First-principles data

1. RhGa$_2$ (Pnma): DFT-r2SCAN n(Rh 4d) per atom summed over filled states 8.4, mean energy of the filled rhodium 4d states measured from the Fermi level -2.85 eV, n(Ga 4s) per atom summed over filled states 1.0, mean energy of the filled gallium 4s states measured from the Fermi level -6.82 eV, n(Ga 4p) per atom summed over filled states 2.0, mean energy of the filled gallium 4p states measured from the Fermi level -4.15 eV
2. Gd6NiCl10 (P-1): r²SCAN+rVV10 paramagnetic Curie–Weiss temperature -190 K
3. CaNi2SiP (I4mm): DFT-r2SCAN real relative permittivity (n² − k²) at 633 nm -0.63, ε$_2$ at 633 nm 7.9
4. ZnGaAlTe$_3$Se (P1): r²SCAN+rVV10 m$_h$* at 27° from [110] 0.33 m_e, m$_h$* at 17° from [1−1−1] 0.52 m_e, m$_h$* at 15° from [1−11] 2.4 m_e
5. Pd5Pt6Ag (Immm): DFT-r2SCAN N_4d(E$_F$) of Pd in states/(eV·Pd atom) 1.49, N_5d(E$_F$) of Pt in states/(eV·Pt atom) 1.71, N_4d(E$_F$) of Ag in states/(eV·Ag atom) 0.21
6. SrCuScTe$_3$ (P2$_1$/m): r²SCAN+rVV10 G 23.3 GPa, Young's modulus E 59.3 GPa, Poisson's ratio 0.27, ρ$_{calc}$ 5.62 g/cm³, bulk modulus under hydrostatic loading 43.2 GPa, universal anisotropy index A^U 1.0
7. CaScSn2 (Amm2): DFT-r2SCAN interband contribution to ε$_2$ at 0.5 eV 22, interband contribution to ε$_2$ at 0.75 eV 27, interband contribution to ε$_2$ at 1 eV 15, interband contribution to ε$_2$ at 1.25 eV 11, interband contribution to ε$_2$ at 1.5 eV 11, interband contribution to ε$_2$ at 2 eV 14
8. MgPd$_6$Sb$_2$ (C2/m): DFT-r2SCAN elastic stiffness constant C$_{46}$ 6.1 GPa
9. La2Pt4GaAs3 (P-4m2): DFT-r2SCAN density of electronic states at ε$_F$ 0.37 per eV per atom
10. TaRh2Zn (I4/mmm): DFT-r2SCAN n(Ta 5d) per atom summed over filled states 3.9, mean energy of the filled tantalum 5d states measured from the Fermi level -3.40 eV, n(Rh 4d) per atom summed over filled states 8.4, mean energy of the filled rhodium 4d states measured from the Fermi level -3.20 eV, n(Zn 3d) per atom summed over filled states 9.9, mean energy of the filled zinc 3d states measured from the Fermi level -7.48 eV
11. Mg$_2$(OH)$_3$Cl (Pnma): DFT-r2SCAN principal EFG component V$_{zz}$ at the Cl site 1.69 ×10²¹ V/m², Cl quadrupolar asymmetry parameter η$_Q$ 0.33, unsigned quadrupole coupling constant (QCC) of Cl 3.33 MHz, highest ν$_{NQR}$(Cl) 1.69 MHz
12. Hf$_2$AgGa$_3$ (Cm): DFT-r2SCAN first-neighbor distance r(Ag–Ga) 2.50 Å, first-neighbor distance r(Ga–Ga) 2.50 Å, first-neighbor distance r(Hf–Ga) 2.84 Å